Task: estimate the r2SCAN+rVV10 result for the band of the O-H stretch of OH bonded to Si (one mode per cell) at the reacting site after the step Ta-O-H* + HfCl4 → Ta-O-HfCl3* + HCl (earlier: TaCl5 binds at O-H and loses Cl as HCl, then H2O replaces the grafted group's Cl with OH, releasing HCl (four times)) on α-cristobalite SiO2(101) with a single-silanol density of 4.9 nm⁻² (1.6 nm² cell) (remark: such values missed their lab check in r2SCAN+rVV10; the product may have lower forms).
Answer: vibrational frequency in the harmonic approximation 3797 1/cm, fundamental frequency in the Morse oscillator model 3607 1/cm and harmonic band position after H → D exchange 2766 1/cm

Task: estimate the ωB97M-V/SMD//B3LYP-D4 result for the TS3 structure on the aqueous-phase pathway for Ge–Si scission of GeH2(OH)-SiH3 (a molecular model of SiGe) by the NH2O⁻ anion (3 further explicit waters, etchant at 1 mol/L, associative path; at this point: H transfer).
Answer: IAO charge on the central Ge atom 1.14 e and IAO atomic charge on the departing Si atom -0.03 e

Q: What does HSE06 give for the complex formed by sulfur incorporated on the phosphorus sublattice and carbon incorporated on the phosphorus sublattice (S_P–C_P) in zinc-blende InP (in its lowest form at each charge)?
A: The ΔE_f (q = 0) at a hydrostatic volume change ΔV/V_0 = -1.5% is -138 meV, the ΔE_f (q = 0) at a hydrostatic volume change ΔV/V_0 = +1.5% is 132 meV, the change in defect formation energy at -2% biaxial strain in the (001) plane, most favorable orientation, charge state 0 is -180 meV, the change in defect formation energy at +2% biaxial strain in the (001) plane, most favorable orientation, charge state 0 is 150 meV, the ΔE_form (-1% strain, uniaxial stress ∥ [110], q = 0, most stable orientation) is -45 meV and the ΔE_form (+1% strain, uniaxial stress ∥ [110], q = 0, most stable orientation) is 34 meV.

Q: What does HSE06 on r2SCAN geometries give for an O atom (neighbours Ga at 1.92 Å (which has 6 O), In at 2.03 Å (4 O), In at 2.20 Å (6 O); 3.03 Å from the defect) at an O vacancy (charge 0; the missing O was bonded to 1 In and 2 Ga; nearest metals In at 1.3 Å, Ga at 1.6 Å, In at 3.5 Å, Ga at 3.5 Å and Ga at 3.5 Å) in In-Ga-O in the amorphous phase (In:Ga at. ratio 1:1) (remark: such values missed their lab check; a learned potential made the glass; includes a lasting rearrangement of the glass)?
A: The ¹⁷O quadrupolar coupling constant C_Q is 6.34 MHz and the EFG asymmetry parameter η is 0.85.

Task: estimate the r2SCAN result for polar o-HfO2 with 6.25% of the cations replaced by Lu and 1.56% of the O sites left vacant as compensation (clamped to the polar phase's (111) plane at -2% biaxial strain, in its own lowest orientation, one quasi-random Hf30Lu2O63 cell) (remark: not checked against measurements).
Answer: film energy relative to the polar orthorhombic phase (Pca2_1) film -0.8 meV per formula unit

Q: What does a mean-field microkinetic model on rev-vdW-DF2 (worse than guessing on published processes) give for thermal ALD of NiAl on Al/Ni-terminated NiAl(110) from Ni(iPr-amd)2, then AlI3, then H2 (doses: 10 Pa for 2 s then 100 Pa for 10 s then 100 Pa for 10 s, with 5 s purges, iPr-amd: N,N'-diisopropylacetamidinate) (remark: this model missed its lab check; the precursor already loosens a ligand as it lands; the model has no sink for the precursor's carbon, so any that stays limits growth; self-limited growth, off the film's composition, with solid AlN favoured)?
A: The net GPC (Al, 300 °C) is 1.8 atoms/nm² and the net GPC (Ni, 300 °C) is 3.0 atoms/nm².

Q: What does vdW-DF2 give for pentakis(dimethylamino)tantalum (PDMAT) adsorbed on the bare Ti(0001) surface (coverage 0.84 per nm², intact) (remark: the same calculation in r2SCAN+rVV10 missed its lab check; partly dissociated, with a bond stretched by over 18%; at best metastable, as a reacted form is lower in r2SCAN+rVV10)?
A: The adsorption energy, defined as E(adsorbate/surface) − E(surface) − E(free adsorbate) is -0.87 eV.

Q: What does r2SCAN on r2SCAN+rVV10 geometries give for an F atom (bonded to Si of the surface; one of 2 alike) of reacted F2 (split into 2 × F (on Si)) on bare β-Si3N4(0001) (coverage 0.67 per nm²) (remark: the surface is metastable, as it has a lower form; other products may be lower)?
A: The Bader atomic charge q(F) in the electronic ground state is -0.84 e, the Bader atomic charge q(F) in the core-hole final state, hole charge counted is -0.02 e, the gain in QTAIM electron population of the adsorbate due to the core hole (exaggerates the charge transfer) is 0.18 and the initial-state ΔBE(F 1s) range across like atoms (max − min) is 0.10 eV.

Task: estimate the PBEsol on HSE06 geometries result for the complex formed by a vacancy on the oxygen sublattice and a zinc-on-gallium antisite defect (V_O–Zn_Ga) in indium gallium zinc oxide InGaZnO4 (P2/m) (Ga and Zn ordered in rows, charge 0, spin 1/2, on the O site with 2 Ga and 2 Zn at a mean 1.99 Å, about Cs symmetry, nucleus: Zn with 4 O at 1.97 to 2.21 Å, with the most spin, mean of 2 alike) (remark: this charge is never the stable one).
Answer: zinc-67 nuclear quadrupole coupling constant (NQCC) 30.0 MHz and Voronoi spin population of the atom 0.164 electrons

Q: What does DD-PBE0 on HSE06 geometries give for C on B's site next to a vacancy of B in h-BN (P63/mmc) (at the measured lattice, charge -1, spin 1/2, about Cs symmetry, nucleus: B with 3 N at 1.40 to 1.49 Å, 3.75 Å from the atom with the most spin)?
A: The ¹¹B isotropic HFCC is 9.72 MHz, the dipolar hyperfine coupling T of ¹¹B (A∥ = a_iso + 2T) is 5.08 MHz, the boron-11 quadrupole coupling constant (QCC) is 3.45 MHz and the Voronoi spin population of the atom is 0.011 electrons.

Q: What does harmonic transition-state theory on rev-vdW-DF2 give for the reaction Si2H6* → 2 SiH3* on Mo(321) precovered with 10.8 F per nm² (1.11 nm² cell) (remark: this method missed its lab check on clean surfaces' barriers; an adsorbate has partly split; an adsorbed state may be short-lived; it may split as it lands; the layer rearranges into a higher form than its reference, and a lower one may exist; the barrier may be too low, as DFT didn't follow the whole path)?
A: The decadic logarithm of the forward rate coefficient in s⁻¹ at 200 °C is 5.2, the decadic logarithm of the forward rate coefficient in s⁻¹ at 300 °C is 6.5 and the decadic logarithm of the forward rate coefficient in s⁻¹ at 400 °C is 7.5.

Task: estimate the r2SCAN+rVV10 result for the band of the bend of SiH bonded to Ge and two Si (2 modes per cell) at the reacting site before the step H* + H* → H2(g) (at two bonded surface atoms (Ge-H and Ge-H)) on H-covered Si(110) (1.3 nm² cell) (remark: not checked against measurements).
Answer: IR band intensity per simulation cell (electric field along the surface normal) 0.9 km/mol

Q: What does r2SCAN+rVV10 give for a shorted capacitor of tetragonal (P4mm) BaTiO3 (001) on SrO-ended SrRuO3(001) and under Ag(001) (17 cation planes thick, ending in TiO2, cubic perovskite SrRuO3 and fcc Ag strained to fit the film, abrupt single-domain model, polarized away from the top interface, planes counted from the interface that the polarization points away from) (remark: not checked against measurements)?
A: The average atoms-in-molecules (AIM) charge per cation in cation layer 1 is 2.22 e, the average atoms-in-molecules (AIM) charge per cation in cation layer 2 is 1.57 e, the average atoms-in-molecules (AIM) charge per cation in cation layer 3 is 2.28 e, the average atoms-in-molecules (AIM) charge per cation in cation layer 4 is 1.56 e, the average atoms-in-molecules (AIM) charge per cation in cation layer 5 is 2.29 e and the average atoms-in-molecules (AIM) charge per cation in cation layer 6 is 1.56 e.

Q: What does HSE06-D3(BJ)//r2SCAN+rVV10 give for the etch step Cl(g) → Cl (on its neighbour Si), with none of the surface's bonds parted (the first reaction of Cl• near the Si-Si back bond of (*Ge)(*GeCl)(*Si)SiCl) on Si0.5Ge0.5(100)-(2×1) with one Cl per dimer atom (1.22 nm² cell) (remark: not checked against measurements; its electronic state is in doubt; one random arrangement of the alloy; without the halogen atom's spin-orbit coupling)?
A: The E(product) − E(separated reactants) is -1.20 eV.

Q: What does r2SCAN+rVV10 give for a neutral Sn atom on Ga's site in clean (2×2)-reconstructed GaAs(111)A surface (1.66 nm² cell)?
A: The mean Sn–host bond length ⟨d⟩ at a site in the outermost atomic layer is 2.74 angstrom, the d_mean of the Sn–host bonds, Sn in the 3rd atomic layer is 2.66 angstrom and the ⟨d(Sn–host)⟩, layer 5 is 2.60 angstrom.

Task: estimate the ωB97M-V//r2SCAN+rVV10 result for the reaction H(g) + SiH2Cl* → SiH2* + HCl(g) (abstraction by a radical) at a surface C atom at a step's edge on otherwise H-covered 4H-SiC(0001) with bilayer steps (a neighbouring C bears H, 2.62 nm² cell) (remark: r2SCAN+rVV10 missed its lab check on barriers).
Answer: activation energy with respect to the adsorbed reactant 0.86 eV, apparent barrier referenced to separated reactants 0.75 eV, reverse activation energy from the adsorbed products 0.68 eV and overall energy barrier including desorption (largest rise from any state to a later one) 0.86 eV